First-principles data

r2SCAN+rVV10 run on Ca₃Ag₂Sn₂As₄ (space group P-3m1, no. 164), -0.5% biaxial strain in the (0001) plane finished: volume per atom = 25.1 Å³ per atom
r2SCAN run on CdZr₂Mo (space group P4/mmm, no. 123) finished: volume per atom = 20.3 Å³ per atom
r2SCAN run on FePd₈ (space group I4/mmm, no. 139), no spin finished: volume per atom = 14.5 Å³ per atom
rev-vdW-DF2 run on ordered Ba₀.₅Sr₀.₅Zr₀.₅Ti₀.₅O₃ (space group F-43m, no. 216), +1.5% uniaxial strain along [001] finished: volume per atom = 13.7 Å³ per atom
r2SCAN run on Ag2In2Te3Se (space group Pc) finished: volume per atom = 32.5 Å³ per atom
PET-OMat-S (machine-learned potential) run on Mg₃YLu₂Rh₂Au (space group Amm2, no. 38) finished: volume per atom = 20.9 Å³ per atom
HSE06+D3 run on CS₂ (space group P4₂/mnm, no. 136), at 0.5 GPa finished: volume per atom = 27.6 Å³ per atom
SevenNet-0 (machine-learned potential) run on FeIr₃Ni₂ (space group Cmmm, no. 65) finished: volume per atom = 12.7 Å³ per atom